r2SCAN+rVV10 predicts that Bi2Ge3S6 (R3m) has a formation energy of -0.24 eV per atom. HSE06 gives CuGa3P2Se2 (P-4m2, tetragonal) a theoretical least direct gap of 1.57 eV. HSE06 predicts that Dy2S5Zr (Pnma, orthorhombic) (remark: 4f levels left out) has a theoretical least direct gap of 2.01 eV. r2SCAN gives Pt2NiGe (P4/mmm) a net magnetic moment of 0.00 μB per atom.